Computed values

1. AuLi2 [Immm]: DFT (PBEsol) electronic density of states near the Fermi level (within about 0.2 eV) 0.277 states/eV per atom, ⟨v_F⟩ 7.969 10⁵ m/s
2. Mg3HgZn2S6 [Cm]: hybrid DFT (HSE06) theoretical minimum direct energy gap 2.938 eV
3. CoAu2Pd [P4/mmm]: DFT (r2SCAN) electronic density of states near the Fermi level (within about 0.2 eV) 0.387 states/eV per atom, ⟨v_F⟩ 5.834 10⁵ m/s, spin polarization near the Fermi level -13.19 %, highest spin moment of any atom 2.056 μB
4. Mg4GaPb [P4/mmm]: BEEF-vdW electronic density of states near the Fermi level (within about 0.4 eV) 0.349 states/eV per atom
5. Ca3Cu2O5 [Immm], -1% equibiaxial strain in (010): PBEsol+DMFT (remark: doubtful: the run may have ended in a false, metastable or unconverged electronic or spin state) theoretical electronic band gap 0.00 eV
6. Sc4PdPt2Ga [R-3m], ε_[0001] = +1.5%, uniaxial: DFT (r2SCAN) volume 18.1 Å3/atom
7. PdPbS4 [P2/m]: r2SCAN+D3(BJ) electronic density of states near the Fermi level (within about 0.2 eV) 0.315 states/eV per atom
8. Be8HfTa3 [Fmmm]: SCAN+rVV10 electronic density of states near the Fermi level (within about 0.4 eV) 0.336 states/eV per atom